Simulation summary

compound	system	functional	remark	Ru 3d5/2 core-level binding energy relative to E_F (calibrated against one experimental peak) [eV]
clean RuAl(110)	surface Ru atom (bonded to 6 Al and 4 Ru, and to C and Ga of the adsorbate; 0.2 Å above the adsorbate-free surface's top heavy atom) beside intact adsorbed GaEt3, 1.00 nm⁻² coverage	r²SCAN ΔSCF on r²SCAN+rVV10 geometries	its lab check passed, but had no case like this; partly dissociated, with a bond stretched by over 18%; its calibration, in a metal, may not carry over; at best metastable, as a reacted form is lower	278.93